DFT results

With rev-vdW-DF2, we obtain for VNO [#109] a hole mass (harmonic mean over directions) of 0.358 m_e.
Calculations on NbTaMg₄N₆ [#5] with GGA-PBEsol yield a formation energy of -1.14 eV/atom.
Calculations on GaIn₃Te₂Se₂ [#160] ([11̄00]–[112̄0] shear strain: +1.5%) with DFT-LDA yield an energy relative to the unstrained cell of 0.482 meV/atom and a shear stress of 0.344 GPa.
Calculations on PdNiAs [P-62m] with GGA-PBEsol yield a volume of 13.5 Å³/atom.
With SCAN, we obtain for Nb2CSb [P63/mmc] (on the lattice of Hf2CSb) a density of states within about 0.2 eV of the Fermi level of 0.707 states/eV per atom.
Calculations on Pb₅S₂Se₃ [#139] (biaxial ε∥ = -1.5%, (001) plane) with r²SCAN yield an energy relative to the unstrained cell of 6.040 meV/atom and a mean in-plane stress, positive in tension of -2.369 GPa.
Calculations on Zn₂Mg₂S₃Se [#6] (-0.8% uniaxial strain parallel to [010]) with r²SCAN yield a longest distance from Se to its first shell of neighbours of 2.555 Å and a mean transverse strain of 0.247 %.
With r²SCAN, we obtain for AuCuSb₄ [#43] a density of 8.355 g/cm³, a mean distance to the nearest neighbour of 2.682 Å, a lattice constant a of 10.76 Å, a lattice constant b of 13.23 Å, a lattice constant c of 8.349 Å and a mean distance from Cu to its 6 nearest neighbours of 2.669 Å.